DFT results

Task: estimate the HISS result for Li₂CdSnTe₃Se in Cm (remark: doubtful).
Answer: average electron effective mass 0.26 m0

Q: What does PBEsol give for Cs₂Mg₂PSb in P4mm?
A: The average electron effective mass is 0.35 m0.

Task: estimate the r2SCAN result for AlNbO₄ in F-43m.
Answer: average electron effective mass 2.39 m0

Q: What does vdW-DF-cx give for La6IrO12 in R-3 (remark: doubtful)?
A: The average electron effective mass is 2.96 m0.

Task: estimate the HSE06 result for Y2ScIn3Se6 in C2/m (remark: doubtful).
Answer: average electron effective mass 1.02 m0

Q: What does BEEF-vdW give for MgCd3SeS3 in Amm2?
A: The average electron effective mass is 0.15 m0.

Task: estimate the SG4 result for SrMg₂Se₃ in Immm.
Answer: average electron effective mass 0.15 m0

Task: estimate the r2SCAN result for Rb₂Na₂HgAs₂ in R-3m.
Answer: average electron effective mass 0.26 m0